KZnPuBr6 (P-31c, trigonal)
functional: r²SCAN+U
magnitude of e²qQ/h at the Zn site: 1.02 MHz
max. NQR freq. (Zn): 0.293 MHz
Br-site Vzz: -13.9 ×10²¹ V/m²
ηQ(Br): 0.72
magnitude of e²qQ/h at the Br site: 103 MHz
max. NQR freq. (Br): 56.0 MHz